Simulation summary

Cl replacing Co at the coincidence-site interface joining the (001) face of B20 CoSi to the (0001) face of Ru, area per solute 0.96 nm², surface cell ratio 5:15, relative rotation 11.6°, residual Ru strain 2.5% / -1.4%
functional: RPBE
remark: the same calculation in r2SCAN missed its lab check; an idealized interface, with no sites tried inside the Ru; the interface was relaxed in a higher electronic state; the host has moments that may be an artifact; the conductor would break within itself first
Δ(2γ_int) per solute atom in the Rice-Wang model, solute on the CoSi fracture surface (negative = embrittling): -4.61 eV

step cyclo[CH(SiI₂)CHCHCHCH]* → cyclo[CH(SiI)CHCHCHCH]* + I* on silicon-terminated C49-TiSi₂(021) (axes a < c < b)
functional: rev-vdW-DF2
remark: not checked against measurements
reaction energy with each species adsorbed separately: -0.99 eV

a single Sb adatom at an A step (with a square microfacet) of Cu(111)
functional: transition-state theory on r2SCAN+rVV10
remark: this method missed its lab check on barriers; the prefactor is assumed, and may be tenfold off; only a scale, as the barrier is under 3 kT
frequency per pathway of exchange descent at the step edge at 400 °C: 1.5e+11 s⁻¹

shorted MIM structure with ruthenium-terminated RuAl(001) plates and a (001)-oriented P4mm PbTiO₃ insulator, 16 cation planes thick, ending in TiO2 below and PbO above, CsCl-type RuAl strained to fit the film, abrupt single-domain model, polarized away from the top interface, planes counted from the interface that the polarization points away from
functional: r2SCAN+rVV10
remark: not checked against measurements; the electrode is strained by up to 8.0%
DOS(E_F) of cation plane 7: 0.00014 per eV per cation
DOS(E_F) of cation plane 8: 0.0089 per eV per cation
DOS(E_F) of cation plane 9: 0.00052 per eV per cation
DOS(E_F) of cation plane 10: 0.050 per eV per cation
DOS(E_F) of cation plane 11: 0.0016 per eV per cation
DOS(E_F) of cation plane 12: 0.17 per eV per cation